Simulation summary

A (100) slab of CoMnS3 (space group P21/m) (thickness t = 11.3 Å) was studied in PBEsol+SOC, where its work function φ equals 5.48 eV.